Calculated properties

phenacite-type germanium(IV) nitride, +1.5% uniaxial strain along [1-100] / GGA-PBE (remark: doubtful) / directionally averaged hole effective mass (harmonic mean) 5.715 m0